Calculated properties

monoclinic HfO₂(1̄11), OH-terminated with 2.3 terminal and 2.3 bridging groups per nm², where F substitutes for OH at 3.1 per nm², recoil ejection of Hf from the surface, kick along the outward normal to the Hf atom, which has 6 Hf-O and 1 Hf-F bonds to the surface and lies 2.01 Å below the highest atom, 1.31 nm² cell at 0 K, one trajectory after a recoil of 24.01 eV; r²SCAN molecular dynamics; ejection angle from the surface normal as the HfFO(OH) clears the surface: 37 °; E_trans,∥(HfFO(OH)) on clearing the surface: 0.98 eV; rovibrational kinetic energy of HfFO(OH) as it clears the surface: 2.22 eV; E_kin of the slab at the instant the ejected HfFO(OH) clears the surface: 3.95 eV; Δr_max of the slab atoms as the ejected HfFO(OH) comes clear: 0.67 Å